Calculated properties

compound & theory & remark & result \\
\hline
amorphous Si0.81La0.19O1.905 & r²SCAN+rVV10 & a learned potential made the glass & specific heat capacity in the harmonic approximation at 100 K 0.225 J g⁻¹ K⁻¹; specific heat capacity in the harmonic approximation at 150 K 0.340 J g⁻¹ K⁻¹; specific heat capacity in the harmonic approximation at 200 K 0.433 J g⁻¹ K⁻¹; specific heat capacity in the harmonic approximation at 250 K 0.511 J g⁻¹ K⁻¹; specific heat capacity in the harmonic approximation at room temperature 0.575 J g⁻¹ K⁻¹; specific heat capacity in the harmonic approximation at 400 K 0.672 J g⁻¹ K⁻¹ \\
amorphous As12S38Te50 & r²SCAN+rVV10 & a learned potential made the glass; its conductivities tend to be high & Cahill-Pohl minimum thermal conductivity at room temperature 0.25 W/mK; Cahill–Pohl κ_min in the high-temperature limit 0.25 W/mK; longitudinal speed of sound 2.19 km/s; transverse sound velocity v_t 1.17 km/s \\
amorphous Mo58Nb12P14Ti16 & DFT-r2SCAN & a learned potential made the glass & specific heat capacity in the harmonic approximation at 500 K 0.307 J g⁻¹ K⁻¹; specific heat capacity in the harmonic approximation at 600 K 0.310 J g⁻¹ K⁻¹ \\
amorphous As7Ge13Se67Si13 & DFT-HSE06 & a learned potential made the glass & calculated electronic band gap ignoring tail states 2.494 eV \\